We ran optB88-vdW//rev-vdW-DF2 on the gas-to-solid reaction forming one RuAl₂(s) from Ru(CO)₅(g) and 2 Al(C₂H₅)₃(g), with 6 C₂H₄(g), 5 CO(g) and 3 H₂(g) as by-products (remark: this method missed its lab check, putting depositions too far uphill) and found that its ΔE_rxn (electronic) is 6.72 eV, its Gibbs free energy change at 200 °C for gaseous reactants and products each at 1 bar is -1.21 eV, its Gibbs free energy change at 300 °C for gaseous reactants and products each at 1 bar is -2.63 eV and its Gibbs free energy change at 400 °C for gaseous reactants and products each at 1 bar is -4.04 eV. We ran r2SCAN+rVV10 on Zr(NMe2)4 adsorbed on 4H-SiC(0001), with one H on each top Si atom (coverage 1.02 per nm², intact) (remark: not checked against measurements) and found that its binding energy to the surface (negative if bound) is -0.62 eV. When an In atom (bonded to 5 O and 1 H; to 6 O without the defect; 2.08 Å from the defect) at an O vacancy holding two H (charge +2; as one H on metal and a hydroxyl; the missing O was bonded to 2 In and 1 Ga; nearest metals Ga at 1.9 Å, In at 2.2 Å, In at 2.2 Å, In at 3.4 Å and In at 3.7 Å) in amorphous In-Ga oxide (In:Ga = 2:1) is calculated with r²SCAN (remark: such values missed their lab check, which had only other elements; a learned potential made the glass), the ¹¹⁵In NMR quadrupolar coupling parameter C_Q is -203 MHz and the electric-field-gradient (EFG) asymmetry η is 0.22. When one Re atom on a free-standing octahedral (1T) HfSe₂ monolayer missing one Se atom from the upper face and a nearest Se atom from the lower face is calculated with RPBE on r2SCAN+rVV10 geometries (remark: not checked against measurements; the empty opening is metastable; leaving the opening costs more), the energy barrier for passing through the monolayer from the landing site is 1.03 eV.